compound  symmetry  theory  result
Tc(CO)3(OH)·H2O  I-4, tetragonal  r²SCAN+rVV10 shifted to the HSE06 gap  refractive index at 589 nm (E ⊥ c) 1.93; refractive index nc at 589 nm 1.94
Sr4MnN4  Pnma  r²SCAN shifted to the HSE06 gap  index of refraction for a-polarized light (589 nm) 2.35; refractive index along the b axis at 589 nm 2.43; refractive index nc at 589 nm 2.44
orthorhombic WMgPb2O6  -  r²SCAN shifted to the HSE06 gap  index of refraction for a-polarized light (589 nm) 2.43; refractive index along the b axis at 589 nm 2.48; refractive index nc at 589 nm 2.45
thallium lead vanadium oxide TlPbVO5  C2/c, monoclinic  r²SCAN shifted to the HSE06 gap  n(589 nm) for E ⊥ bc 2.21; refractive index nc at 589 nm 2.32; refractive index along the b axis at 589 nm 2.39
NiPO4  Pna21, orthorhombic  r²SCAN+U shifted to the HSE06 gap  index of refraction for a-polarized light (589 nm) 2.02; refractive index along the b axis at 589 nm 1.98; refractive index nc at 589 nm 1.98
thulium magnesium indium bromide TmMgInBr6  P-31c, trigonal  r²SCAN+rVV10 shifted to the HSE06 gap  refractive index at 589 nm (E ⊥ c) 2.01; refractive index nc at 589 nm 2.02
Ga2ZnSiAs4  I-42m, tetragonal  r²SCAN shifted to the HSE06 gap  refractive index at 589 nm (E ⊥ c) 3.73; refractive index nc at 589 nm 3.78
Cm3SbO7  Cmcm, orthorhombic  r²SCAN shifted to the HSE06 gap  index of refraction for a-polarized light (589 nm) 2.10; refractive index along the b axis at 589 nm 2.12; refractive index nc at 589 nm 2.11
ZrTiRh2Bi2 intermetallic  Pm, monoclinic  r²SCAN shifted to the HSE06 gap  RI at 589 nm (vibration direction 30° from a) 6.22; refractive index along the b axis at 589 nm 6.25; refractive index at 589 nm at 50° to the c axis 6.26
NpF5  C2/c  r²SCAN+rVV10 shifted to the HSE06 gap  refractive index at 589 nm at 7° to the c axis 1.53; refractive index at 589 nm for light polarized almost perpendicular to the bc plane 1.66; refractive index along the b axis at 589 nm 1.67
CsMnInCl6  P312  r²SCAN+U+rVV10 shifted to the HSE06 gap  refractive index at 589 nm (E ⊥ c) 1.70; refractive index nc at 589 nm 1.69
C20H30Li2N2O12  P-1, triclinic  r²SCAN+rVV10 shifted to the HSE06 gap  index of refraction at 45° to the b-axis for a wavelength of 589 nm 1.65; index of refraction at 47° to the b-axis for a wavelength of 589 nm 1.71; RI at 589 nm (vibration direction 38° from a) 1.90
CuTi2P3O12  R-3c, rhombohedral  r²SCAN shifted to the HSE06 gap  refractive index at 589 nm (E ⊥ c) 2.05; refractive index nc at 589 nm 2.51
lithium scandium titanium sulfide Li3Sc2TiS6  C2/m, monoclinic  r²SCAN shifted to the HSE06 gap  refractive index at 589 nm for light polarized nearly perpendicular to the ab plane 2.43; RI at 589 nm (vibration direction 6° from a) 2.71; refractive index along the b axis at 589 nm 2.76
tantalum cobalt antimonide Ta4Co5Sb5  I-4, tetragonal  r²SCAN shifted to the HSE06 gap  refractive index at 589 nm (E ⊥ c) 5.32; refractive index nc at 589 nm 5.34
cesium sodium magnesium phosphide CsNaMg2P2  P4mm, tetragonal  r²SCAN+rVV10 shifted to the HSE06 gap  refractive index at 589 nm (E ⊥ c) 2.85; refractive index nc at 589 nm 2.88